DFT results

formula	space group	method	relative energy ΔE (β-Sn structure = 0) [meV/atom]
bct Sn	I4/mmm	MACE-MPA-0 (machine-learned potential)	33.41